First-principles data

- Σ3 (111) symmetric tilt grain boundary about the [1-10] axis in CsCl-type NiAl, with Sn substituting for Ni, 7.04 solute atoms per nm²: DFT (r2SCAN) (remark: the solute changed the boundary's structure) shortest Sn-Ni distance 2.53 Å, shortest Sn-Al distance 2.87 Å, Bader charge of the Sn solute -0.12 e, expansion normal to the boundary, relative to the clean one 1.18 Å